{"formula": "adsorbate-free β-Si₃N₄(101̄0)", "case": "surface N atom (bonded to 3 Si; 2.0 Å below the adsorbate-free surface's top heavy atom; N-Si 1.74 to 1.77 Å; one of 2 alike) beside reacted SiH4 (split into SiH3 (on N) and H (on Si)), areal coverage of 0.76 per square nanometer", "xc": "HSE06 ΔSCF on r2SCAN+rVV10 geometries", "remark": "its lab check passed, but had no case like this; other products may be lower", "core-level N 1s binding energy (from the vacuum level of the adsorbate-free surface, calibrated to one measured line) [eV]": 403.32, "core-level N 1s binding-energy shift (relative to the substrate's own line) [eV]": -0.26}
{"formula": "HfO₂(1̄11) (monoclinic, hydroxylated, 2.3 terminal OH + 2.3 bridging OH + 2.3 H₂O per nm²)", "case": "N atom (bonded to 2 C and Hf; N-C 1.44 to 1.46 Å, N-Hf 2.04 Å) of intact adsorbed Hf(NMe2)4, areal coverage of 0.76 per square nanometer", "xc": "r2SCAN ΔSCF on r2SCAN+rVV10 geometries", "remark": "its lab check passed, but had no case like this; at best metastable, as a reacted form is lower; a bond of the surface opens", "core-level N 1s binding energy (from the vacuum level of the adsorbate-free surface, calibrated to one measured line) [eV]": 402.39}
{"formula": "bare (0001)-oriented ruthenium surface", "case": "N atom (bonded to 2 C and Mo) of intact adsorbed Mo(NtBu)2(NMe2)2, areal coverage of 0.63 per square nanometer", "xc": "RPBE ΔSCF on r2SCAN+rVV10 geometries", "remark": "its lab check passed, but had no case like this; partly dissociated, with a bond stretched by over 18%", "core-level N 1s binding energy (from the Fermi level, calibrated to one measured line) [eV]": 397.79}
{"formula": "trimethylsilylated α-cristobalite SiO₂(101) (2.4 OSiMe3/nm², 2.4 OH/nm²)", "case": "N atom (in a molecule with no bond to the surface; bonded to 2 N; accepting an H bond from O) of intact adsorbed benzotriazole, areal coverage of 0.61 per square nanometer", "xc": "r2SCAN ΔSCF on r2SCAN+rVV10 geometries", "remark": "its lab check passed, but had no case like this; one of several forms of this termination", "core-level N 1s binding energy (from the vacuum level of the adsorbate-free surface, calibrated to one measured line) [eV]": 405.57}